Calculations on barium bismuth telluride (BaBi₂Te₄) (R3̄m) with r²SCAN+rVV10 yield a lattice constant a of 4.538 Å, a lattice constant c of 43.73 Å, a density of 6.807 g/cm³ and a mean distance to the nearest neighbour of 3.195 Å.
With r2SCAN, we obtain for indium vanadium selenide (InVSe₂) (P6̄m2) a lattice constant a of 3.337 Å, a lattice constant c of 9.030 Å, a density of 6.172 g/cm³, a mean distance to the nearest neighbour of 2.595 Å, a shortest distance from Se to its first shell of neighbours of 2.469 Å and a longest distance from Se to its first shell of neighbours of 2.469 Å.